Simulation summary

amorphous InZnO_x (In/Zn = 1/1), Zn atom (neighbours O at 1.91, 1.94, 2.03 and 2.03 Å; nearest metal Zn at 2.94 Å; 4.0 Å from the defect) at an O vacancy (charge +2; the missing O was bonded to 4 In; nearest metals In at 2.1 Å, In at 2.3 Å, In at 2.6 Å, In at 2.7 Å and Zn at 3.0 Å) / LAK ΔSCF on r2SCAN geometries (remark: not checked against measurements; a learned potential made the glass; includes a lasting rearrangement of the glass; without the cell's charged background, about 0.2 eV higher per unit of positive charge) / EB(Zn 2p) − ⟨EB(Zn 2p, defect-free film)⟩: -0.06 eV
clean RuAl(110), C atom (in C12H13Ru; bonded to H and 2 C, and to Ru of the surface; one of 2 alike) of reacted (benzene)(1,3-cyclohexadiene)ruthenium (split into C12H13Ru (on Al and Ru) and H (on Ru)), surface coverage 1.00 nm⁻² / RPBE ΔSCF on r2SCAN+rVV10 geometries (remark: not checked against measurements; other products may be lower) / core-level C 1s binding-energy shift (relative to C bonded to H, 2 C and Ru in gaseous Ru(C6H6)(chd), 1.42, 1.42 and 2.21 Å from its heavy neighbours, after adding the adsorbate-free surface's work function): -1.45 eV
adsorbed CO on the Al/Rh-terminated (110) surface of RhAl, cell cross-section 1.01 nm^2 / RPBE//rev-vdW-DF2 (remark: not checked against measurements) / mean adsorption energy per adsorbate at 1.0 per nm² (negative values mean binding): -1.52 eV / mean adsorption energy per adsorbate at 4.0 per nm² (negative values mean binding): -1.49 eV / mean adsorption energy per adsorbate at 5.9 per nm² (negative values mean binding): -1.33 eV / mean adsorption energy per adsorbate at 7.9 per nm² (negative values mean binding): -1.13 eV / mean adsorption energy per adsorbate at 9.9 per nm² (negative values mean binding): -0.84 eV / mean adsorption energy per adsorbate at 11.9 per nm² (negative values mean binding): -0.64 eV
rutile TiO2 with 1 Sb for Ti and 1 N for O in 8 formula units, lowest arrangement found, stress-free, space group Imm2 / PBEsol (remark: not checked against measurements) / calculated band gap: 1.6 eV
amorphous mixed oxide of indium, gallium and zinc in the atomic proportions 1:3:2, Zn atom (bonded to 4 O at 1.93 to 2.04 Å), defect-free, melt-quenched sample 1 / LAK on r2SCAN geometries (remark: such values missed their lab check; a learned potential made the glass) / ⁶⁷Zn quadrupolar coupling constant C_Q: 32.5 MHz
gas-phase reaction BH2(tBu) → BH + isobutane / ωB97M-V//PBE0-D3(BJ) (remark: not checked against measurements) / heat of reaction at 298 K (ΔH, negative if exothermic): 346.2 kJ/mol / Gibbs free energy change of the reaction at 298 K and 1 bar: 307 kJ/mol / Gibbs free energy change of the reaction at 500 K and 1 bar: 281 kJ/mol / Gibbs free energy change of the reaction at 700 K and 1 bar: 255 kJ/mol
surface reaction CH(a) → C(a) + H(a) on the Ni(111) facet / rev-vdW-DF2 (remark: this method missed its lab check) / intrinsic activation energy of the surface step, from the adsorbed reactant: 1.30 eV
SiHI₃_ads → SiHI₂_ads + I_ads on silicon-terminated TaSi₂(10-12) / harmonic transition-state theory on RPBE//rev-vdW-DF2 (remark: the surface itself rearranges) / log10 of the backward rate constant in site⁻¹ s⁻¹ at 300 °C and unit coverages: 1.6